| Formula | Space group | Case | Functional | Remark | Work function [eV] |
|---|---|---|---|---|---|
| (100)-oriented PdAu4In surface | #12 | thickness t = 13.0 Å | DFT-PBEsol | - | 4.90 |
| (10-10)-oriented La2RuIr3 surface | #194 | thickness t = 9.4 Å | hybrid DFT (HSE06) | - | 2.61 |
| (0001)-oriented Fe3Si surface | #194 | thickness t = 6.1 Å | r²SCAN+SOC | doubtful | 4.77 |
| Sc5Ru4In | P4/mmm | (101) surface, 6.3 Å film | DFT-PBEsol | - | 3.66 |
| (11-20)-oriented Sr2CuGa surface | #160 | thickness t = 6.5 Å | DFT-PBEsol | - | 2.93 |
| (110)-oriented TaNiAl2 surface | #123 | thickness t = 8.0 Å | vdW-DF-C09 | - | 4.26 |
| (10-10)-oriented RuCo3 surface | #164 | thickness t = 4.4 Å | DFT-PBEsol | - | 4.92 |
| (10-10)-oriented Zr6RuIn surface | #148 | thickness t = 7.0 Å | DFT (r2SCAN) | - | 3.70 |
| (010)-oriented Rh2CoCu2Al5 surface | #38 | thickness t = 6.3 Å | DFT (r2SCAN) | doubtful | 4.78 |
| (110)-oriented Y2Sc3 surface | #139 | thickness t = 4.8 Å | hybrid DFT (HSE06) | - | 2.57 |
| CoTeS | - | substitutional phosphorus on the sulfur site in a sheet, 1/12 substitution | DFT (LDA) | doubtful | 4.65 |
| (001)-oriented Ta2V2C3 surface | #12 | thickness t = 14.9 Å | DFT (r2SCAN) | - | 3.77 |
| (110)-oriented CuIn3 surface | #11 | thickness t = 3.5 Å | r²SCAN+D4 | - | 4.09 |
| (110)-oriented PtCu surface | #26 | thickness t = 7.9 Å | DFT-PBEsol | - | 5.10 |
| Zr2TiZn3 | - | (101) slab, approximately 12 Å thick, {310} in cubic notation, with copper replacing the outermost zinc | DFT-PBEsol | - | 4.06 |
| (11-20)-oriented LaInAl surface | #187 | thickness t = 4.8 Å | DFT-PBEsol | - | 3.84 |
| (100)-oriented Ag8Sn3 surface | #12 | thickness t = 9.1 Å | DFT-PBEsol | - | 4.34 |
| (11-20)-oriented Ti4InSbN2 surface | #187 | thickness t = 6.3 Å | DFT (r2SCAN) | - | 3.71 |
| ScRh2Si | I4/mmm | (100) surface, 6.2 Å film | hybrid DFT (HSE06) | - | 4.09 |
| (010)-oriented TaWMo2 surface | #71 | thickness t = 9.0 Å | rMS-RPBEl | - | 4.51 |
| SrInN | - | (100) film, about 10 Å thick (on the ordered crystal's own axes), with Tl for the outermost In | hybrid DFT (HSE06) | - | 3.08 |
| (110)-oriented Sc5Pt4Ga surface | #123 | thickness t = 4.6 Å | hybrid DFT (HSE06) | - | 3.68 |
| (11-20)-oriented YHfP2 surface | #166 | thickness t = 7.6 Å | DFT-PBEsol | - | 3.82 |
| HfPt2Au | - | (110) slab, t ≈ 12 Å, outermost Au atoms replaced with Cu | mBEEF | - | 4.67 |